With r2SCAN meta-GGA, we obtain for SrFe2Ni3 [P6/mmm] a formation enthalpy of 0.01 eV per atom.

Calculations on NaCuF4 [C2/m] with r2SCAN meta-GGA yield a formation enthalpy of -2.11 eV per atom.

With r2SCAN+rVV10, we obtain for Sr2CaBr6 [Pnnm] a formation enthalpy of -2.35 eV per atom.

With r2SCAN meta-GGA, we obtain for SrPtGe2As [I4mm] a formation enthalpy of -0.70 eV per atom.

With r2SCAN meta-GGA, we obtain for ErZnF5 [Immm] a formation enthalpy of -3.66 eV per atom.

Calculations on Ru2B [Pnnm] with DFT (PBE) yield a formation enthalpy of 0.00 eV per atom.

Calculations on Cs3CuOTe [P21/m] with r2SCAN meta-GGA yield a formation enthalpy of -1.16 eV per atom.

Calculations on Tl4U3O11 [C2/m] (no spin) with r2SCAN meta-GGA yield a formation enthalpy of -2.47 eV per atom.

With r2SCAN+D4, we obtain for BPH3F5 [Cm] a formation enthalpy of -1.92 eV per atom.

Calculations on Li3Ti4O9 [Cm] with r2SCAN meta-GGA yield a formation enthalpy of -3.01 eV per atom.

With r2SCAN+rVV10, we obtain for Ni3UO6 [Cmc21] a formation enthalpy of -1.98 eV per atom.

Calculations on KNaAu2O4 [Pmmm] with r2SCAN+rVV10 yield a formation enthalpy of -0.86 eV per atom.

With r2SCAN meta-GGA, we obtain for RbNa5O3 [P4/nmm] a formation enthalpy of -1.30 eV per atom.

Calculations on Ir5In12 [P4/mmm] with r2SCAN meta-GGA yield a formation enthalpy of -0.25 eV per atom.

Calculations on Sc3Zr2Sb3 [P63/mcm] with DFT (PBE) yield a formation enthalpy of -0.83 eV per atom.

With r2SCAN+rVV10, we obtain for TaNbO2F6 [C2] a formation enthalpy of -3.33 eV per atom.